FrSnAs [P6₃mc] | r2SCAN+rVV10 | distance to the next valence band 0.99 eV
6H-Ba₄Ta₂O₉ [P6₃/m] | DFT (r2SCAN) | distance to the next valence band 0.00 eV
TlPd₂S₃ [P3̄m1] | DFT (r2SCAN) | distance to the next valence band 0.36 eV
In₃AsSe₃ [Pmn2₁] | r2SCAN+rVV10 | distance to the next valence band 0.04 eV